Task: estimate the rev-vdW-DF2 result for atomic nitrogen incorporated interstitially just below the (110)-oriented W surface (N adlayer at 10.5 at./nm² (6 at./cell), most weakly held atom buried at its energetically preferred site 2.15–4.3 Å down, rest of the layer still on the surface).
Answer: largest atomic displacement in the host lattice caused by all the cell's nitrogen atoms together 0.53 angstrom and total strain energy of the substrate in the simulation cell, arising from all its N atoms 2.87 eV

Task: estimate the rev-vdW-DF2 result for atomic H on the stepped Ru(10-15) surface (H coverage 9.9 atoms/nm² (10 per cell), most weakly bound adatom at its most stable site, the rest staying adsorbed).
Answer: largest atomic displacement in the host lattice caused by all the cell's hydrogen atoms together 0.08 angstrom and total strain energy of the substrate in the simulation cell, arising from all its H atoms 0.19 eV